| Crystal | Symmetry | Functional | Volume [Å³/atom] |
|---|---|---|---|
| F2O4TeY4 | R-3m, rhombohedral | r2SCAN meta-GGA | 15.7 |